orthorhombic Sc<sub>8</sub>Ag<sub>4</sub>LiMg<sub>2</sub>Cu in #44 by r²SCAN => density ρ 4.635 g/cm3, average distance from each atom to its closest neighbor 2.900 Å, lattice parameter a 6.894 Å, unit-cell parameter b 9.691 Å, lattice constant c 9.762 Å, average distance from Cu to its 6 nearest neighbors 2.870 Å
RhNiCuGa in F-43m, (110) surface, 6.1 Å film by r²SCAN => average distance from each atom to its closest neighbor 2.471 Å, geometric slab thickness excluding atomic radii 4.271 Å, shortest nearest-neighbor distance 2.417 Å
tetragonal K<sub>2</sub>MgSnTe<sub>4</sub>(100) in #121, film 8.6 angstroms in thickness by HSE06 => ionization energy 6.10 eV
monoclinic MoW<sub>3</sub>Sb<sub>6</sub> in #8 by r²SCAN => near-Fermi-level density of states (DOS, window half-width ≈ 0.4 eV) 0.436 states/eV per atom, excess enthalpy over a mechanical mixture of C2/m Mo<sub>2</sub>Sb<sub>3</sub> and C2/m W<sub>2</sub>Sb<sub>3</sub> 0.353 meV atom⁻¹
monoclinic SnGe<sub>2</sub> in #8 by r²SCAN (remark: doubtful: the average over energy may be far from the value at the Fermi level itself, and can even change the other way) => near-Fermi-level density of states (DOS, window half-width ≈ 0.4 eV) 0.080 states/eV per atom
tetragonal VW<sub>2</sub>Cr<sub>3</sub>(110) in #123, film 8.4 angstroms in thickness by HISS => E<sub>vac</sub> − E<sub>F</sub> 5.08 eV
rhombohedral LuScO<sub>2</sub>(11-20) in #166, film 6.9 angstroms in thickness by r²SCAN => theoretical energy band gap 0.00 eV
monoclinic CsK<sub>4</sub>H<sub>5</sub>(110) in #12, film 11.5 angstroms in thickness by PBEsol => electron affinity (EA) 1.04 eV
tetragonal ScCoFeGe<sub>2</sub> in #119 by PBEsol+DMFT => largest local d moment surviving at long times in the paramagnet 0.317 μB, instantaneous d-shell moment (maximum over sites) 1.744 μB, ratio of the quasiparticle effective mass to the band mass 1.323
Mg5MnS6 in C2/m by PBEsol+SOC => maximum local spin moment 4.306 μB, largest absolute orbital contribution to an atom's magnetic moment 0.003 μB
trigonal KLiHgF<sub>6</sub> in #149, neutral He interstitial (He<sub>i</sub>), supercell size: 27 atoms by HSEsol (remark: doubtful: the average over energy may be far from the value at the Fermi level itself, and can even change the other way) => near-Fermi-level density of states (DOS, window half-width ≈ 0.4 eV) 0.548 states/eV per atom
tetragonal BaRu<sub>2</sub>BP(100) in #107, film 8.0 angstroms in thickness by r²SCAN => theoretical energy band gap 0.00 eV
rhombohedral Sc<sub>4</sub>Pt<sub>2</sub>CuZn(11-20) in #166, film 4.6 angstroms in thickness by HISS => near-Fermi-level density of states (DOS, window half-width ≈ 0.2 eV) 0.602 states/eV per atom
tetragonal TiPt(110) in #123, film 13.8 angstroms in thickness by r2SCAN+SOC (remark: doubtful: it includes the strain energy of another functional's geometry) => E<sub>surf</sub> 2.28 J m-2
trigonal TiSi<sub>2</sub>C<sub>3</sub> in #156 by r²SCAN => lattice parameter a 3.146 Å, lattice constant c 7.865 Å, density ρ 3.450 g/cm3, average distance from each atom to its closest neighbor 1.912 Å, shortest nearest-neighbor distance 1.881 Å
rock salt aluminum nitride, Ag at the Al position (Ag<sub>Al</sub>), 1 out of 27 by WC (remark: doubtful: it includes the strain energy of another functional's geometry) => energy of substitution 7.95 eV
orthorhombic Fe<sub>3</sub>PtNi<sub>2</sub> in #51 by PBEsol => near-Fermi-level density of states (DOS, window half-width ≈ 0.4 eV) 0.809 states/eV per atom, spin polarisation near the Fermi level -29.54 %, maximum local spin moment 2.756 μB
cubic TiMnIrGe(110) in #216, film 8.4 angstroms in thickness by PBEsol+DMFT => theoretical energy band gap 0.00 eV
Gd2Ti2O7 in Fd-3m, Y substituting for Gd, 1 in 8 by PBEsol => net magnetic moment of the simulation cell (spin only) 49 μB, maximum local spin moment 6.828 μB
Sc2TaNbGe2 in P-4m2, (001) surface, 22.1 Å film by r2SCAN+SOC => near-Fermi-level density of states (DOS, window half-width ≈ 0.2 eV) 0.827 states/eV per atom
SnTe<sub>5</sub>, slab cut parallel to the (100) plane, ~11 Å thick by r²SCAN (remark: doubtful) => near-Fermi-level density of states (DOS, window half-width ≈ 0.2 eV) 0.472 states/eV per atom
hexagonal Pt<sub>2</sub>Cu(0001) in #194, film 19.7 angstroms in thickness by r²SCAN (remark: doubtful) => near-Fermi-level density of states (DOS, window half-width ≈ 0.2 eV) 0.903 states/eV per atom
monoclinic InAl<sub>2</sub>N<sub>3</sub>(010) in #9, film 14.6 angstroms in thickness by LDA => electron affinity (EA) 4.07 eV
In2GaAl3N6 in Pm, neutral In vacancy (site 2 of 2), 24-atom cell, from the pure elements by HSE06 (remark: doubtful: it includes the strain energy of another functional's geometry) => defect formation energy 5.92 eV